Computed values

At the HSE06 level, a Fe<sub>i</sub> center in m-HfO<sub>2</sub> (charge 0, spin 1, about C1 symmetry, nucleus: Fe with 3 O at 1.96 to 2.04 Å and 4 Hf at 2.55 to 2.75 Å, part of the defect and with the most spin) (remark: transition-metal guests' couplings missed their lab check; the orbital term is left out, and may be large) shows a principal component of the ⁵⁷Fe hyperfine tensor (smallest in absolute value) of -28.7 MHz, a ⁵⁷Fe hyperfine principal value of intermediate magnitude of -41.4 MHz, a largest-magnitude principal component of A(⁵⁷Fe) of -55.4 MHz and a core contribution to A<sub>iso</sub>(⁵⁷Fe) of -43.3 MHz.
At the r2SCAN+rVV10//PBE0-D3(BJ) level, the gas-phase reaction Al2(C2H5)6 → 2 Al(C2H5)3 (remark: not checked against measurements) shows a heat of dissociation at 298 K of 103.8 kJ mol⁻¹.
According to PBE0-D3(BJ)//ωB97X-D3(BJ), the gas-phase dissociation LaH(vinyl)2 → La(vinyl)2 + H (remark: not checked against measurements) has a bond dissociation energy D_0 of 2.84 eV.
According to scalar-relativistic r2SCAN, a neutral S atom interacting with a neutral Re atom in vacuum (lowest state found, V(r)/(Z_1Z_2e²/4πε_0r)) (remark: not checked against measurements) has a screening function at r = 0.25 Å of 0.160, a screening function at r = 0.3 Å of 0.122, a screening function at r = 0.35 Å of 0.0954, a screening function at r = 0.4 Å of 0.0756, a screening function at r = 0.45 Å of 0.0600 and a screening function at r = 0.5 Å of 0.0479.
At the r2SCAN+rVV10 level, a single Cu adatom on bare α-Al2O3(0001) (remark: this method missed its lab check on metal adatoms) shows an E<sub>ads</sub> (vs. isolated atom, negative = bound) of -1.406 eV.
According to r2SCAN with HSE06 band edges, Mo on Ga's site in CuAu-ordered GaAlAs2 (P-4m2) (an ordered alloy, in the growth that favours it most, with chemical potentials relative to the elements of -0.36 eV for Mo and -0.65 eV for Ga) (remark: not checked against measurements) has a defect formation energy at the valence band maximum (q = +2) of 1.91 eV, a defect formation energy at the valence band maximum (q = +1) of 1.50 eV, a defect formation energy at the valence band maximum (q = 0) of 2.57 eV, a defect formation energy at the valence band maximum (q = -1) of 4.20 eV, a defect formation energy at the valence band maximum (q = -2) of 6.47 eV and a defect formation energy at the valence band maximum (q = -3) of 8.89 eV.
At the r2SCAN on rescaled PBEsol geometries level, a free-standing [111] NW (diameter 1.26 nm) of cubic CoAl (Pm-3m, no. 221) (54-atom Al<sub>27</sub>Co<sub>27</sub> repeat unit, axial transport at 300 K) (remark: not checked against measurements; functionals differ widely on its moments; the k-mesh may miscount a channel) shows a conductance in the ballistic limit (Fermi energy shifted by -0.2 eV) of 8.09 G₀, a conductance in the ballistic limit (Fermi energy shifted by -0.1 eV) of 8.58 G₀, a conductance in the ballistic limit (Fermi energy shifted by +0.1 eV) of 7.00 G₀ and a conductance in the ballistic limit (Fermi energy shifted by +0.2 eV) of 6.99 G₀.
At the transition-state theory on ωB97M-V//r2SCAN+rVV10 level, the reaction O-H* + Hf(MeCp)2Me2 → O-Hf(MeCp)2Me* + CH4 (Hf(MeCp)2Me2 = dimethylbis(methylcyclopentadienyl)hafnium) on amorphous SiO<sub>2</sub> surface with an OH density of 4.1 nm⁻² (in-plane cell area 1.45 nm², pressure of the gas 10 Pa) (remark: not checked against measurements; one patch of a glass that a learned potential made; the slab has a lower form) shows an Arrhenius activation energy for desorption of the gaseous product at 250 °C of 0.08 eV and a decadic logarithm of the rate constant for release of the gaseous product from the surface in s⁻¹ at 250 °C of 12.2.
According to HSE06 + transition-state theory with r2SCAN prefactors, H interstitial in amorphous In-Ga-Zn-O (In:Ga:Zn = 2:1:2) (simulation cell of 161 atoms, sample ID 7) (remark: a learned potential made the glass; the activation energy is too high, to judge by measurements) has an effective activation energy of defect diffusion, charge state +1, 100 to 400 °C of 1.39 eV and a log10 of the diffusion pre-exponential factor D<sub>0</sub> in cm²/s, charge state +1, 100 to 400 °C of -0.7.
At the PBEsol (partly with r2SCAN force constants) + T-matrix and Boltzmann transport level, La on Ga's site in wurtzite GaN (P63mc) (neutral, 1e20 defects/cm³, averaged over directions) (remark: the same calculation in r2SCAN missed its lab check; from a small supercell, whose images affect the defect strongly) shows a κ<sub>ph</sub> at T = 200 K of 117 W/(m·K), a κ<sub>ph</sub> at T = 400 K of 71.8 W/(m·K) and a κ<sub>ph</sub> at T = 600 K of 53.4 W/(m·K).
According to r2SCAN + T-matrix and Boltzmann transport, Ga on Ge's site in rutile GeO2 (P42/mnm) (charge -1, no free-carrier scattering, averaged over directions) (remark: this method missed its lab check on dopants that give free carriers; the defect's scattering is probably a little low) has a n<sub>defect</sub> for a 10% reduction in κ<sub>L</sub> at 300 K of 3.2e+20 per cm³.
At the r2SCAN+rVV10 level, (Zn, Ta) co-doped layered hexagonal AlN with 16.7% Zn and 8.33% Ta on the cation sites, layers held flat (stress-free, Al<sub>36</sub>Zn<sub>8</sub>Ta<sub>4</sub>N<sub>48</sub> SQS supercell, one configuration) (remark: not checked against measurements) shows an a lattice parameter of 3.343 angstrom and a c of 4.247 angstrom.
At the r2SCAN+rVV10 level, antiparallel bilayer HfS<sub>2</sub> with AbC AcB stacking (P = 8 GPa along the layer normal, ABC notation starting at the bottom, uppercase for anion sites) (remark: not checked against measurements) shows a calculated VBM–CBM gap of 1.46 eV.
At the optB88-vdW//r2SCAN+rVV10 level, the reaction SiMe3Cl → SiMe3* + Cl* (SiMe3Cl = chlorotrimethylsilane) on pristine TiN(100) (simulation cell cross-section 1.16 nm²) (remark: r2SCAN+rVV10 missed its lab check on barriers; its electronic state is in doubt) shows a reaction barrier from the adsorbed state of 0.88 eV and a TS energy relative to separated reactants of 0.17 eV.
According to r2SCAN + spin-orbit coupling, maslovite (BiPtTe) (after r2SCAN structural relaxation) (remark: without dispersion, so weakly bound layers or chains may lie too far apart) has a ballistic conductance per unit area across the (001) plane of 0.388 ×10¹⁵ S/m², a ballistic conductance per unit area across the (110) plane of 0.362 ×10¹⁵ S/m² and a ballistic conductance per unit area across the (111) plane of 0.366 ×10¹⁵ S/m².
According to LDA + Landauer transport, Mn substituting for Ru at the Σ3 (112)[1-10] symmetric tilt grain boundary in CsCl-type RuAl (4.59 solute atoms per nm²) (remark: the same calculation in r2SCAN missed its lab check on pure metals' clean boundaries; the solute changed the boundary's structure; what a magnetic solute adds depends strongly on the functional; may not be converged) has an AR_↑ of 2.53 fΩ m² and a spin-down areal resistance of 3.12 fΩ m².